Q: What does r²SCAN give for an O atom (bonded to 1 In, 1 Ga and 1 Zn; 3.69 Å from the defect) at an O vacancy (charge +2; the missing O was bonded to 3 In; nearest metals In at 2.4 Å, In at 2.6 Å, In at 2.9 Å, Zn at 3.1 Å and In at 4.0 Å) in underdense amorphous InGaZnO₄ of density 4.75 g/cm³ (remark: not checked against measurements; a learned potential made the glass; without the cell's charged background, about 0.2 eV higher per unit of positive charge; with the core hole its sign may differ)?
A: The ΔEB(O 1s, initial state) with respect to the pristine-film O average is 0.41 eV and the O 1s binding energy shift without final-state effects, relative to the same atom in the absence of the defect is 0.07 eV.